rhombohedral KRhF6 (space group R-3, #148) was studied in DFT (r2SCAN), where its volume per atom equals 14 Å3/atom.
Within AM05, monoclinic Hg3In3As2PSe3 (space group Cm, #8) (+4.5% (010) biaxial strain) is found to have a volume per atom of 30 Å3/atom.
YMn2Ga2C (space group P4/mmm) (-2% uniaxial strain along [100]) was studied in MACE-MPA-0 (machine-learned potential), where its volume per atom equals 14 Å3/atom.
Within DFT (r2SCAN), orthorhombic YSc2GaN4 (space group Cmmm, #65) (-1.6% (001) biaxial strain) is found to have a volume per atom of 12 Å3/atom.
Within DFT (r2SCAN), MoNi6Zn (space group P4/mmm) is found to have a volume per atom of 11 Å3/atom.
Ca3SnSe4 (space group P4/mmm) (-2.4% biaxial strain in the (001) plane) was studied in rVV10, where its volume per atom equals 26 Å3/atom.
Within DFT (PBEsol), rhombohedral Sc2C (space group R-3m, #166) is found to have a volume per atom of 17 Å3/atom.
monoclinic CdSbI (space group P21/m, #11) was studied in optB88-vdW, where its volume per atom equals 41 Å3/atom.
Within MACE-MPA-0 (machine-learned potential), trigonal RuCu2Ag (space group P3m1, #156) is found to have a volume per atom of 14 Å3/atom.
cubic Fe7Mn (space group Im-3m, #229) was studied in DFT (PBEsol), where its volume per atom equals 11 Å3/atom.
Within PBEsol+D3(BJ), C3Ge2Si (space group P3m1) is found to have a volume per atom of 11 Å3/atom.
trigonal Hf6N2O (space group P-31m, #162) (5 GPa) was studied in AM05, where its volume per atom equals 14 Å3/atom.